r²SCAN+rVV10 gives Mo_6 on Si(111) terminated with 1 ML CH₃, counted as one CH₃ per top Si atom (lowest-energy 3D or upright configuration) a shortest Mo-Mo distance within the cluster of 2.17 Å, a shortest distance to a surface H atom of 2.14 Å, a net Bader charge on the cluster of 0.19 e, a net Hirshfeld spin moment on the cluster of 0.0 μB and an adhesion energy against the free cluster frozen in this shape (positive if bound) of 1.53 eV. GGA-PBEsol gives Mo_6 on clean Ti-terminated TiN(111) (lowest-energy 3D or upright configuration) (remark: the slab's magnetism may be an artefact) a shortest Mo-Mo distance within the cluster of 2.28 Å, a shortest distance to a surface Ti atom of 2.46 Å, a net Bader charge on the cluster of -2.53 e, a net Hirshfeld spin moment on the cluster of 0.0 μB and an adhesion energy against the free cluster frozen in this shape (positive if bound) of 18.42 eV. r²SCAN+rVV10 predicts that a 4-atom Mo cluster on α-cristobalite SiO2(101) with 2.4 OSiMe3 and 2.4 OH per nm² (lowest heaped or upright form) (remark: may include a change of the surface itself; an atom lies within the surface) has a shortest Mo-Mo distance within the cluster of 2.09 Å, a shortest distance to a surface H atom of 2.10 Å, a net Bader charge on the cluster of 0.36 e, a net Hirshfeld spin moment on the cluster of 0.1 μB and an adhesion energy against the free cluster frozen in this shape (positive if bound) of 2.19 eV. r²SCAN+rVV10 predicts that a 4-atom Mo cluster on bare α-Al2O3(0001) (lowest flat-lying form) (remark: the flat form isn't level) has a shortest Mo-Mo distance within the cluster of 2.17 Å, a shortest distance to a surface O atom of 2.11 Å, a net Bader charge on the cluster of 0.25 e, a net Hirshfeld spin moment on the cluster of 1.8 μB and an adhesion energy against the free cluster frozen in this shape (positive if bound) of 5.94 eV.